{"formula": "AlCo2W", "sg": "Fm-3m, cubic", "xc": "EAM (force field)", "lowest optical phonon at the zone centre (negative if imaginary) [cm⁻¹]": 184.8}
{"formula": "Ca2TeSe2", "sg": "I4/mmm", "xc": "HSE06", "energy of formation [eV/atom]": -1.5}
{"formula": "Mo2TaN3", "sg": "R32, rhombohedral", "xc": "HSE06", "lowest optical phonon at the zone centre (negative if imaginary) [cm⁻¹]": 167.1}
{"formula": "TiHf2SSe5", "sg": "P3m1, trigonal", "xc": "LDA", "density of states within about 0.2 eV of the Fermi level [states/eV per atom]": 0.122}
{"formula": "CO2", "sg": "R-3c, rhombohedral", "case": "pressurized to 1 GPa", "xc": "HSE06+D3", "lowest optical phonon at the zone centre (negative if imaginary) [cm⁻¹]": 35.85}
{"formula": "NiCo3Lu2Si4", "sg": "Ibam, orthorhombic", "case": "ordered Ibam structure with 50% unlike-atom pairs", "xc": "HISS", "remark": "doubtful: it includes the strain energy of another functional's geometry", "energy relative to the C222 order [meV/atom]": -2.754}
{"formula": "GaIn3Te3Se", "sg": "Cm, monoclinic", "case": "-1.5% uniaxial deformation along [010]", "xc": "PBEsol", "volume [Å³/atom]": 27}
{"formula": "YB12", "sg": "Fm-3m, cubic", "xc": "PBEsol+SOC", "density of states within about 0.4 eV of the Fermi level [states/eV per atom]": 0.076}